Al(111)/w-Al0.67Sc0.33N(0001)/Al(111) capacitor in short circuit, 16 cation planes thick, ordered alloy with zigzag chains of the rarer cation, fcc Al strained to fit the film, abrupt single-domain model, at the interface that the polarization points away from / r2SCAN+rVV10 (remark: not checked against measurements; an electrode reconstructed) / area-normalised count of contacts from film nitrogen to electrode aluminum: 10.9 per nm² / smallest interatomic separation between film-side N and electrode-side Al: 1.92 Å / average N(film)–Al(electrode) bond length: 1.94 Å / area-normalised count of contacts from film scandium to electrode aluminum: 14.5 per nm² / smallest interatomic separation between film-side Sc and electrode-side Al: 2.96 Å / average Sc(film)–Al(electrode) bond length: 3.24 Å